Computed values

According to r²SCAN+rVV10, Bi4 Pt3 Rh1 Sr2 [P-4m2, tetragonal] has a CIELAB lightness L* of 73, a CIELAB a* (+ red, − green) of 3, a CIE b* of 8 and a metric chroma C*_ab of 9.
According to DFT (r2SCAN), La5 Pt2 Ru1 [C2/m, monoclinic] has a CIELAB lightness L* of 76, a CIELAB a* (+ red, − green) of 2, a CIE b* of 4 and a metric chroma C*_ab of 5.
At the r²SCAN+rVV10 level, RaAs3 [C2/m] shows a CIELAB lightness L* of 68, a CIELAB a* (+ red, − green) of -2, a CIE b* of 2 and a metric chroma C*_ab of 3.
At the DFT (r2SCAN) level, C5 Hf8 [R-3m, rhombohedral] shows a CIELAB lightness L* of 72, a CIELAB a* (+ red, − green) of -3, a CIE b* of 6 and a metric chroma C*_ab of 7.
According to DFT (r2SCAN), Ta4C3 [R3m] has a CIELAB lightness L* of 78, a CIELAB a* (+ red, − green) of 3, a CIE b* of 6 and a metric chroma C*_ab of 7.
At the DFT (r2SCAN) level, C4 Nb3 Sc1 [Cmmm, orthorhombic] shows a CIELAB lightness L* of 68, a CIELAB a* (+ red, − green) of -3, a CIE b* of -6 and a metric chroma C*_ab of 7.
According to DFT (r2SCAN), Ag1 Pt2 Zn6 [C2/m, monoclinic] has a CIELAB lightness L* of 84, a CIELAB a* (+ red, − green) of 1, a CIE b* of 6 and a metric chroma C*_ab of 6.
At the DFT (r2SCAN) level, La1 P1 Pd1 [P6₃/mmc, hexagonal] shows a CIELAB lightness L* of 74, a CIELAB a* (+ red, − green) of 3, a CIE b* of 8 and a metric chroma C*_ab of 8.
According to DFT (r2SCAN), Rh2PtSn2 [Cmc21] has a CIELAB lightness L* of 76, a CIELAB a* (+ red, − green) of 2, a CIE b* of 3 and a metric chroma C*_ab of 4.
At the DFT (r2SCAN) level, C14 YOs₂ shows a CIELAB lightness L* of 83, a CIELAB a* (+ red, − green) of 3, a CIE b* of 3 and a metric chroma C*_ab of 4.
At the DFT (r2SCAN) level, As2 Ir1 Rh1 Sr1 [I-4m2, tetragonal] shows a CIELAB lightness L* of 69, a CIELAB a* (+ red, − green) of 3, a CIE b* of 1 and a metric chroma C*_ab of 3.
At the DFT (r2SCAN) level, Al2 Ir3 Y1 [P6/mmm, hexagonal] shows a CIELAB lightness L* of 82, a CIELAB a* (+ red, − green) of -4, a CIE b* of 2 and a metric chroma C*_ab of 4.
At the DFT (r2SCAN) level, Pt5SnSi [P4/mmm] shows a CIELAB lightness L* of 81, a CIELAB a* (+ red, − green) of 3, a CIE b* of 0.00 and a metric chroma C*_ab of 3.
At the DFT (r2SCAN) level, Mg5Rh6Zn [Immm] shows a CIELAB lightness L* of 77, a CIELAB a* (+ red, − green) of 3, a CIE b* of 1 and a metric chroma C*_ab of 3.
According to DFT (r2SCAN), Ca1 Ge1 Pd1 [Pnma, orthorhombic] has a CIELAB lightness L* of 71, a CIELAB a* (+ red, − green) of 21, a CIE b* of 4 and a metric chroma C*_ab of 21.
According to r²SCAN+rVV10, Ag1 S3 Se1 Sn2 [R-3m, rhombohedral] has a CIELAB lightness L* of 60, a CIELAB a* (+ red, − green) of 2, a CIE b* of 0.00 and a metric chroma C*_ab of 2.
According to DFT (r2SCAN), Ba3In2Al2 [C2/m] has a CIELAB lightness L* of 72, a CIELAB a* (+ red, − green) of 2, a CIE b* of -3 and a metric chroma C*_ab of 4.
At the DFT (r2SCAN) level, Au1 Mg6 Pd1 [I4/mmm, tetragonal] shows a CIELAB lightness L* of 91, a CIELAB a* (+ red, − green) of 1, a CIE b* of 1 and a metric chroma C*_ab of 1.
According to DFT (r2SCAN), Pd5 Sn1 Zr1 [P4/mmm, tetragonal] has a CIELAB lightness L* of 84, a CIELAB a* (+ red, − green) of -3, a CIE b* of 4 and a metric chroma C*_ab of 5.
At the DFT (r2SCAN) level, LiPd6Bi [P4/mmm] shows a CIELAB lightness L* of 84, a CIELAB a* (+ red, − green) of 1, a CIE b* of 2 and a metric chroma C*_ab of 2.
According to r²SCAN+rVV10, Nb2 Si1 Te4 [P2/m, monoclinic] has a CIELAB lightness L* of 70, a CIELAB a* (+ red, − green) of 1, a CIE b* of 2 and a metric chroma C*_ab of 2.
At the DFT (r2SCAN) level, Ca2NiRh3Ga4 [P-4m2] shows a CIELAB lightness L* of 82, a CIELAB a* (+ red, − green) of 2, a CIE b* of 6 and a metric chroma C*_ab of 6.
At the DFT (r2SCAN) level, Ba3Ag2In4 [C2/m] shows a CIELAB lightness L* of 79, a CIELAB a* (+ red, − green) of 0.00, a CIE b* of 11 and a metric chroma C*_ab of 11.
According to r²SCAN+rVV10, beta-gold monoselenide has a CIELAB lightness L* of 75, a CIELAB a* (+ red, − green) of -2, a CIE b* of 1 and a metric chroma C*_ab of 2.
According to DFT (r2SCAN), Ag5 In2 Mg1 [I4/mmm, tetragonal] has a CIELAB lightness L* of 91, a CIELAB a* (+ red, − green) of 1, a CIE b* of 11 and a metric chroma C*_ab of 12.
According to r²SCAN+rVV10, Eu2 Pb1 S3 [P-3m1, trigonal] has a CIELAB lightness L* of 53, a CIELAB a* (+ red, − green) of 4, a CIE b* of 1 and a metric chroma C*_ab of 4.
At the DFT (r2SCAN) level, ThAu2 [P6/mmm] shows a CIELAB lightness L* of 81, a CIELAB a* (+ red, − green) of -2, a CIE b* of 17 and a metric chroma C*_ab of 18.
According to DFT (r2SCAN), La3In4Ge [I4/mcm] has a CIELAB lightness L* of 76, a CIELAB a* (+ red, − green) of -1, a CIE b* of -1 and a metric chroma C*_ab of 1.
At the DFT (r2SCAN) level, Ga4 Ir3 Mg1 Y2 [P-4m2, tetragonal] shows a CIELAB lightness L* of 78, a CIELAB a* (+ red, − green) of 2, a CIE b* of 0.00 and a metric chroma C*_ab of 2.
According to DFT (r2SCAN), ZrCuGeAs [P4/nmm] has a CIELAB lightness L* of 80, a CIELAB a* (+ red, − green) of 1, a CIE b* of 4 and a metric chroma C*_ab of 4.
At the r²SCAN+rVV10 level, Au1 Sn2 Te1 [R-3m, rhombohedral] shows a CIELAB lightness L* of 91, a CIELAB a* (+ red, − green) of -2, a CIE b* of 1 and a metric chroma C*_ab of 2.
At the DFT (r2SCAN) level, Au2 Ge1 Pd8 [C2/m, monoclinic] shows a CIELAB lightness L* of 83, a CIELAB a* (+ red, − green) of 0.00, a CIE b* of 5 and a metric chroma C*_ab of 5.